Computed values

fluorinated bixbyite Y2O3(111) with 3.1 F/nm², reaction Y* + 3 F* + HI(g) → Y vacancy + YF2I(g) + HF(g) at a top Y atom (originally bonded to 3 O and 3 F), lateral cell area of 1.94 nm² / ωB97M-V//r²SCAN+rVV10 (remark: r2SCAN+rVV10 missed its lab check on which materials etch) / ΔE_overall per atom removed 9.02 eV
gas-phase conversion of WHBr4 to WH2Br3 via protonolysis by H2 with release of HBr / transition-state theory with Eckart tunneling on PBE0-D3(BJ)//ωB97X-D3(BJ) (ωB97X-V for some structures) (remark: the same calculation in ωB97M-V missed its lab check on rates; strong spin-orbit coupling is left out) / log10 k at 100 °C (high-pressure limit, k in cm³ molecule⁻¹ s⁻¹) -22.7 / log10 k at 200 °C (high-pressure limit, k in cm³ molecule⁻¹ s⁻¹) -20.3 / log10 k at 300 °C (high-pressure limit, k in cm³ molecule⁻¹ s⁻¹) -18.8 / log10 k at 400 °C (high-pressure limit, k in cm³ molecule⁻¹ s⁻¹) -17.7
h-BN (P63/mmc), Mg on B's site next to a vacancy of B, at the measured lattice, charge -2, atom: B with 4 N at 1.54 to 1.63 Å, 1.6 Å from the defect / DFT-r2SCAN / ground-state Bader charge of B 2.24 e / change in B Bader charge relative to the perfect crystal 0.02 e
amorphous In-Zn oxide (In:Zn = 1:5), O atom (bonded to 2 In and 2 Zn; 3.15 Å from the defect) at an O vacancy (charge 0; the missing O was bonded to 1 In and 3 Zn; nearest metals Zn at 1.7 Å, Zn at 1.7 Å, Zn at 1.7 Å, In at 2.5 Å and In at 3.4 Å) / DFT-r2SCAN (remark: such values missed their lab check; a learned potential made the glass) / oxygen-17 quadrupolar coupling C_Q -2.08 MHz / quadrupole asymmetry parameter η 0.41
α-cristobalite SiO2(101) with 4.9 single silanols per nm², reaction O-Co(iPr-amd)* + H2O → O-Co(OH)* + HiPr-amd (co-reactant's ligand exchange; following O-H* + Co(iPr-amd)2 → O-Co(iPr-amd)* + HiPr-amd; the grafted Co is bonded to one O and one OH of the surface; iPr-amd = N,N'-diisopropylacetamidinato), 1.63 nm² cell / RPBE//r²SCAN+rVV10 (remark: not checked against measurements; the reference surface isn't in its lowest form; the reference surface relaxed to a lower form) / adsorption energy before reaction (negative if bound) -0.28 eV / reaction energy ΔE, separated reactants → separated products -0.08 eV / reaction energy from separated reactants to separated products, best site found -0.32 eV / energy of the adsorbed products relative to the separated reactants, before desorption -0.45 eV / desorption energy of the gaseous product 0.37 eV
m-hafnium(IV) oxide, Sn-on-Hf substitution neighboring H in an interstitial position, total magnetic moment 0 μB for q = -1 and 1 μB for q = -2, metastable configuration at q = -1 / DFT-HSE06 (remark: one charge is never the lowest (negative U); the pair isn't bound at some charges) / offset ΔQ of the potential energy curve minima for charge states -1 and -2 2.44 amu^½ Å / maximum displacement of any atom between the q = -1 and q = -2 geometries 0.21 Å
gaseous Co(MeCp)(chd)⁻, doublet, anion of: (1,3-cyclohexadiene)(methylcyclopentadienyl)cobalt / ωB97X-D3(BJ) / Hirshfeld charge on Co 0.07 e / Hirshfeld charge of the methylcyclopentadienyl group -0.46 e / Hirshfeld charge on the 1,3-cyclohexadiene ligand -0.60 e / Co Hirshfeld spin population 1.12 / Hirshfeld spin population on the MeCp ligand 0.08 / Hirshfeld spin population on the 1,3-cyclohexadiene ligand -0.20
*AlH(CH3)2 + *RuF5 → *AlH(CH3)2F + *RuF4 on the mixed Al/Ru-terminated RuAl(110) surface / harmonic transition-state theory on r²SCAN+rVV10//rev-vdW-DF2 (remark: the same calculation in rev-vdW-DF2 missed its lab check on barriers; close to its periodic image, so may depend on the cell's size; only an estimate, as no saddle converged; the slab's lower magnetic state isn't used) / log10 of the forward rate coefficient in s⁻¹ per surface site at 200 °C, for unit coverages of the reactants 4.4 / log10 of the forward rate coefficient in s⁻¹ per surface site at 300 °C, for unit coverages of the reactants 5.9 / log10 of the forward rate coefficient in s⁻¹ per surface site at 400 °C, for unit coverages of the reactants 7.0
adsorbed atomic I on Si-terminated Mo3Si(110) precovered with 14.8 × 10¹⁴ F atoms/cm², simulation cell of 1.35 nm² in the surface plane / r²SCAN+rVV10//rev-vdW-DF2 (remark: the same calculation in rev-vdW-DF2 missed its lab check on clean surfaces; the surface itself rearranges; the layer has a lower arrangement that the search missed; may include a further rebuilding of the surface) / chemisorption or physisorption energy (negative if bound) -2.26 eV
C (Fd-3m), Be on C's site next to Ge on C's site, in its lowest form at each charge / DFT-r2SCAN / P_min (q = -1, EF at VBM), lowest principal value of the elastic dipole tensor Pij (P > 0 for expansion) 24.0 eV / elastic dipole tensor, middle principal component, q = -1, EF at VBM, positive if the defect expands the lattice 44.4 eV / largest eigenvalue of the defect force-dipole tensor at charge -1, with the Fermi level at the valence band edge (positive when the defect expands the lattice) 44.4 eV
O_i in a-InGaZnO4, charge -2, as an oxide ion, with O bonded to Zn at 1.90 Å, Ga at 1.91 Å, Ga at 1.97 Å / DFT-r2SCAN (remark: a learned potential made the glass) / highest harmonic wavenumber of the defect with the host atoms frozen 600 cm-1
bcc W symmetric tilt Σ9 (114)/[1-10] GB with Ta solute, most stable site, solute coverage of 1 atom per 0.85 nm² / DFT-r2SCAN / distance between the tantalum solute and its closest tungsten neighbor 2.73 Å / net atomic charge of the Ta solute (Bader) 1.05 e / Voronoi cell volume of the Ta solute 20.3 Å³
rhodium aluminide (Pm-3m), Fe diffusion via vacancies, substitutional on the Rh site, paired with a Rh vacancy, chemical potentials limited by the elemental phases or spontaneous vacancy formation, competing compounds neglected / optB86b-vdW on r²SCAN geometries (remark: the same calculation in r2SCAN missed its lab check; an upper bound; diffusion in real samples may be far faster) / Rh-rich activation energy for diffusion via equilibrium vacancies 5.59 eV / Al-rich activation energy for diffusion via equilibrium vacancies 3.86 eV
gold dialuminide (Fm-3m), Pd solute, Δμi ≤ 0 and vacancy E_f ≥ 0 as the only bounds on the rich limits, no limits from other compounds / PBEsol on r²SCAN geometries (remark: the same calculation in r2SCAN missed its lab check) / activation energy for Al-vacancy-mediated diffusion at equilibrium under Au-rich conditions, referenced to the most stable site 2.41 eV / equilibrium activation energy Q for diffusion via Al vacancies in the Al-rich limit, measured from its lowest-energy site 5.13 eV
Ga vacancy near the interface between HfO2 and GaN(0001), 6.1 Å inside GaN from interface 1 (GaN Ga face (0001) against HfO2), bonded to 4 N, EF at the top of the GaN valence band, μ_Ga = μ(α-Ga) / DFT-r2SCAN (remark: one site in one model; the defect moves or rebonds away from this site; not checked against measurements) / formation energy (q = +4) 6.76 eV / formation energy (q = +3) 6.57 eV / formation energy (q = +2) 7.12 eV
GaAl3P4 (gallium aluminum phosphide) (P-43m), Pb-on-Ga substitution, ordered phase of the alloy / DFT-r2SCAN (remark: this charge state isn't settled) / lead Bader net charge at a total defect charge of +1 0.75 e / lead Bader net charge at a total defect charge of -1 0.65 e
amorphous indium gallium zinc oxide with an atomic ratio of In:Ga:Zn = 10:1:1, In atom (bonded to 6 O; 3.28 Å from the defect) at an O vacancy holding one H (charge +1; as H on metal; the missing O was bonded to 1 In, 1 Ga and 1 Zn; nearest metals Ga at 1.8 Å, Zn at 2.0 Å, In at 2.2 Å, In at 3.3 Å and In at 3.7 Å) / HSE06 on r²SCAN geometries (remark: such values missed their lab check, which had only other elements; a learned potential made the glass; the structure isn't a minimum in HSE06) / ¹¹⁵In nuclear quadrupole coupling constant (C_Q) 206 MHz
reaction Si3H8* → SiH3SiH2* + SiH3* on Si-terminated TaSi2(10-12) precovered with 7.9 CH3 per nm², simulation cell of 1.53 nm² in the surface plane / optB88-vdW//rev-vdW-DF2 (remark: not checked against measurements; the surface itself rearranges; the layer rearranges into a lower form than its reference; an adsorbed state may be short-lived; it may split as it lands; the layer rearranges into a higher form than its reference, and a lower one may exist; the layer has a lower arrangement that the search missed) / ΔEr (each adsorbed species calculated separately) -0.61 eV
clean Al(111) surface, surface Al atom (bonded to 8 Al, and to N of the adsorbate; 0.1 Å above the adsorbate-free surface's top heavy atom; one of 2 alike) beside intact adsorbed N2O, surface coverage 0.91 nm⁻² / r²SCAN ΔSCF on r²SCAN+rVV10 geometries (remark: its lab check passed, but had no case like this; at best metastable, as a reacted form is lower) / Al 2p3/2 BE (vs. EF, one-point calibration to experiment) 72.99 eV / Al 2p3/2 relative binding energy (substrate line set to zero) 0.34 eV / initial-state contribution to the substrate-referenced aluminum 2p3/2 binding-energy shift 0.33 eV / final-state (screening) contribution to the Al 2p3/2 binding energy shift from the substrate line 0.01 eV
the product complex of the gas-phase protolysis SiF3NH2 + NH3 → SiF2(NH2)2 + HF, singlet / r²SCAN-D4//ωB97X-D3(BJ) (remark: not checked against measurements) / H_rel (298 K, separated reactants as zero) 36.2 kJ mol⁻¹
gallium zinc oxide (amorphous, 1 Ga per 2 Zn), Zn atom (bonded to 4 O; 3.48 Å from the defect) at an O vacancy with one H 3.9 Å away (charge -1; as H on metal; the missing O was bonded to 4 Zn; the metals nearest to the vacant site are Zn at 1.6 Å, Zn at 1.8 Å, Zn at 1.9 Å, Zn at 2.1 Å and Zn at 2.9 Å) / DFT-r2SCAN (remark: such values missed their lab check; a learned potential made the glass; it may ionize in a larger cell; metals trap two of the electrons, and in HSE06 such forms are almost never as stable as charge +1) / zinc-67 quadrupolar coupling C_Q 9.2 MHz / quadrupole asymmetry parameter η 0.53
O vacancy near the polar 4H-SiC/SiO2 interfaces (model 3), 0.7 Å into the amorphous SiO2 from interface 1, the Si face, (0001), of 4H-SiC against SiO2, total charge 0, reaction: among the atoms of Si-Si + H2, a step that breaks H-H and forms Si-H and Si-H / HISS (remark: one path at one site in one model; a more direct path may be much lower; not checked against measurements) / activation energy of the forward reaction 1.27 eV / energy of the transition state relative to the final state 3.62 eV
amorphous In-Ga oxide (In:Ga = 1:5), Ga atom (neighbours O at 1.78, 1.84, 1.88 and 1.95 Å; nearest metal Ga at 2.76 Å; 2.45 Å from the defect) at an O vacancy (charge +2; the missing O was bonded to 1 In and 2 Ga; nearest metals Ga at 2.1 Å, Ga at 2.4 Å, In at 2.5 Å, Ga at 3.6 Å and Ga at 3.6 Å) / DFT-r2SCAN (remark: not checked against measurements; a learned potential made the glass; includes a lasting rearrangement of the glass; without the cell's charged background, about 0.2 eV higher per unit of positive charge; with the core hole its sign may differ) / ΔEB(Ga 1s, initial state) with respect to the pristine-film Ga average 0.60 eV / change in the atom's initial-state Ga 1s binding energy on introducing the defect 0.94 eV
M-phase (P21/c) ZrO2 (101) film with 8 layers of metal ions and vacuum on both sides, 2 H2O(ads) per side per cell, cell area 42 Å² / one-shot HSE06 on r²SCAN+rVV10 orbitals and geometries (remark: the same calculation in r2SCAN+rVV10 missed its lab check) / γ_surf (mean of both faces, relative to the crystal and free H2O at 0 K) 0.30 J m-2 / [E(slab + n H2O) − E(bare slab) − n E(H2O)]/n -1.655 eV
gallium zinc oxide (amorphous, 1 Ga per 1 Zn), O atom (of a hydroxyl; neighbours Ga at 1.90 Å (which has 4 O), Zn at 2.14 Å (4 O), Zn at 2.33 Å (4 O); H at 0.989 Å; 0.99 Å from the defect) at interstitial H (charge +1; as a hydroxyl; nearest metals Ga at 2.4 Å, Ga at 2.6 Å, Zn at 2.6 Å, Zn at 2.6 Å and Zn at 2.6 Å), broadened by 1 eV, energy scale aligned to the experimental peak of ZnO / r²SCAN with a full core hole (remark: not checked against measurements; a learned potential made the glass; includes a lasting rearrangement of the glass) / X-ray absorption cross-section σ at O K-edge peak 1 of 2 0.85 Mb / O K-edge XANES peak height (absolute cross section, 2nd of 2 peaks) 1.48 Mb
bare (111) slab of bixbyite-phase In2O3, I atom (in H2ISi; bonded to Si) of reacted SiH2I2 (split into H2ISi (on O) and I (on In)), surface coverage 0.56 nm⁻² / r²SCAN ΔSCF on r²SCAN+rVV10 geometries (remark: not checked against measurements; other products may be lower) / I 3d5/2 binding energy shift relative to I bonded to Si in gas-phase SiH2I2 -0.47 eV / initial-state contribution to the iodine 3d5/2 chemical shift from iodine bonded to silicon in SiH2I2 vapour 0.84 eV / final-state relaxation contribution to the I 3d5/2 chemical shift from iodine bonded to silicon in the free SiH2I2 molecule -1.31 eV
the aqueous cleavage of the Ge-O bond of Ge(OH)-OGeOH (a cluster model of GeO) by HCl, 3 further explicit waters, etchant at 1 mol/L, its parts already together, associative path / ωB97M-V/SMD//B3LYP-D4 (remark: this method missed its lab check) / ΔG of the product complex vs. separated reactants (25 °C) -32.8 kJ mol⁻¹
V_As with 2 H added near the interface of Al2O3 on Ga-terminated GaAs(001), 1.7 Å below interface 1 on the GaAs side, top Al2O3/cation-terminated GaAs(001) interface / DFT-r2SCAN (remark: one site in one model; includes a wider rearrangement of the stack; the same calculation in HSE06 missed its lab check) / Et − Ev (+1/0), GaAs 0.07 eV / Et − Ev (0/-1), GaAs 0.21 eV
4H-carborundum, P-on-C substitution neighboring H in an interstitial position, quasi-cubic (k) C site, total magnetic moment 0 μB for q = +2 and 1 μB for q = +1, metastable configuration for q = +1 / HISS (remark: one charge is never the lowest (negative U); it has rearranged away from the named sites; the pair isn't bound at some charges; such values missed their lab check) / vertical excitation energy from the defect level to the CBM, initial charge state +1 1.18 eV / vertical transition energy for radiative hole capture, initial charge state +1 2.50 eV
bare Ru(10-10) surface, ordered monolayer of the phosphonic acid C8H19O3P (R-PO(OH)2 → RPO3H* + ½ H2, R = octyl), 1-molecule cell, 4.36 molecules/nm² / rev-vdW-DF2 (remark: this kind of calculation missed its lab check) / height of the monolayer's topmost atom above that of the uncoated surface, excluding hydrogen atoms 11.4 Å
tungsten hemicarbide (P-31m), Pt solute, Δμi ≤ 0 and vacancy E_f ≥ 0 as the only bounds on the rich limits, no limits from other compounds / RPBE on r²SCAN geometries (remark: the same calculation in r2SCAN missed its lab check) / equilibrium activation energy Q for diffusion via W vacancies in the W-rich limit, measured from its lowest-energy site 3.95 eV / activation energy for W-vacancy-mediated diffusion at equilibrium under C-rich conditions, referenced to the most stable site 3.90 eV
gallium zinc oxide (amorphous, 5 Ga per 1 Zn), O atom (bonded to 2 Ga and 1 Zn; 2.76 Å from the defect) at an O vacancy with one H 2.0 Å away (charge -1; as H on metal; the missing O was bonded to 3 Ga; the metals nearest to the vacant site are Ga at 1.2 Å, Ga at 1.5 Å, Ga at 2.9 Å, Ga at 3.3 Å and Ga at 3.5 Å) / HSE06 on r²SCAN geometries (remark: such values missed their lab check; a learned potential made the glass; metals trap two of the electrons; includes a lasting rearrangement of the glass) / oxygen-17 quadrupolar coupling C_Q -5.83 MHz